Simulation summary

Sb₈Te₃ (0001) surface (space group R3̄m, rhombohedral) by r2SCAN+rVV10 -> surface energy σ 0.21 J/m^2
TaWN (001) surface (space group P4/nmm, tetragonal) by r2SCAN+rVV10 -> E_vac − E_F 2.67 eV
zincblende MgTe by phonons at Γ and the response to a field (r2SCAN) -> relative permittivity ε_r (static, AMSET input) 7.3, effective polar-mode energy E_po 36 meV
Ca₅As₄P₄ (space group C2/m, monoclinic) by r2SCAN+rVV10 -> mean atomic volume 23.6 Å^3/atom
Mg₂RhGe (0001) surface (space group P6₃/mmc, hexagonal) by r2SCAN -> surface energy σ 0.85 J/m^2
Rb₂Zn₂O₃ (space group P2₁/c, monoclinic) by r2SCAN -> density 5.22 g/cm3, energy above the lowest-energy combination of other phases 56 meV atom⁻¹
PbSc₂Se₄ (space group Pnma, orthorhombic) by r2SCAN+rVV10, without spin-orbit coupling, over all directions -> CBM effective mass 0.80 m₀
Hf₃Sn (space group P6₃/mmc, hexagonal) by r2SCAN -> root mean square Fermi velocity 3.46 10⁵ m/s
HfMn₆GaSn₅ (space group P6̄m2, hexagonal) by r2SCAN -> max. atomic moment 3.49 μ_B, saturation magnetization 0.00 T, spin polarization ratio at the Fermi energy (absolute value) 0.00 %, energetic preference for ferromagnetism over the lowest-lying alternative ordering -22 meV per magnetic atom
CuPdSbS3 (space group P212121), temperature: 600, carriers: holes, doping: 19 by r2SCAN -> AMSET-calculated p-type mobility at 600 K along the axis with the second-highest mobility 10 cm2/V·s, polar optical phonon (POP) fraction of intrinsic hole scattering at 600 K 92 %, hole POP scattering rate at 600 K (undoped crystal) 118.2 per ps, hole drift mobility μ computed using AMSET at a carrier density of 10¹⁹ cm⁻³ and 600 K 9 cm2/V·s, hole conductivity σ_p from AMSET (10¹⁹ holes/cm³, 600 K) 15 S/cm, doping-optimised p-type AMSET power factor along the most favourable axis at 600 K 15.3 μW/(cm K²)
LiCuGe (0001) surface (space group P6̄m2, hexagonal) by r2SCAN -> surface energy σ 0.60 J/m^2
Zr4NiCu (space group I422), (101) surface, no spin by r2SCAN -> surface energy σ 1.81 J/m^2
Cu2CdSiTe2S2 (space group Fmm2) by HSE06 (remark: without LO-TO splitting) -> highest-frequency Γ mode without LO–TO splitting 460 cm⁻¹
Mo₅Cr₁₁ (001) surface (space group Pm, monoclinic) by r2SCAN+rVV10 -> surface energy σ 2.89 J/m^2
pyrite-type CdSe₂ by derived from AMSET without the carriers' screening of phonons (r2SCAN's bands fitted to HSE06's, with spin-orbit coupling), and from the phonons' Boltzmann equation (r2SCAN+rVV10) -> p-type zT_max at 600 K with κ_lat extrapolated from 300 K 0.816
SrCaSi (space group Pnma, orthorhombic) by r2SCAN -> calculated Kane parameter E_p for the transition across the lowest direct bandgap 0.00 eV